First-principles data

## (100) sulvanite-type Cu3VTe4 surface (P-43m)
r²SCAN+rVV10 results
surface energy: 0.58 J/m2

## B1 SrO
SCAN results
net moment: 0.00 μB/atom

## YFe2Si2 (I4/mmm)
r2SCAN results
bulk modulus: 130 GPa

## CaPdSn2 (Cmcm)
r2SCAN results
density: 6.86 g/cm³
energy above competing phases: -10 meV/atom
cohesive energy: 3.86 eV/atom
states at Fermi level: 0.31 per eV per atom